First-principles data

r2SCAN meta-GGA run on orthorhombic GaPt4Sc2Sn in Amm2, No. 38 finished: nearest neighbours (Pt–Ga) = 2.60 Å, nearest neighbours (Pt–Sn) = 2.65 Å, nearest neighbours (Sc–Pt) = 2.82 Å
r2SCAN meta-GGA run on monoclinic Au2Cu8Ge in C2/m, No. 12 finished: nearest neighbours (Cu–Cu) = 2.51 Å, nearest neighbours (Cu–Ge) = 2.56 Å, nearest neighbours (Cu–Au) = 2.59 Å